Simulation summary

| Crystal | Space group | Case | Functional | Remark | Result |
|---|---|---|---|---|---|
| VIrAl2(110) surface | Fm-3m | 4.3-Å-thick slab | PBEsol | - | density of states within about 0.2 eV of the Fermi energy 1.058 states/eV per atom; DOS spin polarization near EF 14.25 %; largest single-site spin moment (m_max) 1.314 Bohr magnetons; E_MAE (easy axis > 0) 0.182 meV per atom; MCA energy per film area (positive: easy axis, negative: easy plane) 0.901 mJ/m²; mL (most magnetic element) 0.021 Bohr magnetons |
| La5SnGe2 | Fmmm | neutral missing lanthanum atom (V_La) (8-fold site), 32-atom host supercell | LDA | - | density of states within about 0.4 eV of the Fermi energy 0.944 states/eV per atom |
| SiSe | Cmc21 | - | LDA | - | hole eff. mass (directional harmonic avg.) 1.132 m₀ |
| Tb2BiO2(100) surface | I4/mmm | 5.8-Å-thick slab | PBEsol | - | work function Φ 3.06 eV |
| La2Cu3Si(10-10) surface | P6_3/mmc | 4.8-Å-thick slab | PBEsol | - | density of states within about 0.2 eV of the Fermi energy 0.950 states/eV per atom |
| CrCoAl5 | P4/mmm | - | PBEsol | - | density of states within about 0.4 eV of the Fermi energy 0.475 states/eV per atom; DOS spin polarization near EF 11.77 %; largest single-site spin moment (m_max) 2.380 Bohr magnetons |
| Ba2CaPt7Al2 | R-3m | neutral Al vacancy, 48-atom cell, from the pure elements | r2SCAN | doubtful | energy of formation 2.62 eV |
| Nb2MoGa2 | P4/mbm | neutral niobium-on-gallium antisite defect (Nb_Ga), 30-atom host supercell | r2SCAN-L | - | density of states within about 0.4 eV of the Fermi energy 0.521 states/eV per atom |